{"formula": "yttrium indium telluride (YIn3Te4)", "sg": "Pm-3m", "xc": "r²SCAN+rVV10", "density [g/cm³]": 6.38, "energy above competing phases [meV/atom]": 91, "cohesive energy [eV/atom]": 3.50, "states at Fermi level [per eV per atom]": 0.42}
{"formula": "strontium bromide (SrBr2)", "sg": "Pbca", "xc": "r²SCAN+rVV10", "density [g/cm³]": 4.16, "energy above competing phases [meV/atom]": 7, "cohesive energy [eV/atom]": 4.05, "expt.": "SrBr2 (P4/n): density 4.22 g/cm³ (288 to 298 K), cohesive energy 271.8 kcal/mol, or 3.929 eV per atom (298 K)"}
{"formula": "Si: the Si(001) surface with 1 Cl, 2 F and 1 H added, structure ef3617", "xc": "r2SCAN", "energy from the start [eV]": -3.31}
{"formula": "ZrPt6Sn", "sg": "Fm-3m", "xc": "r2SCAN", "volume [Å³ per atom]": 16.3}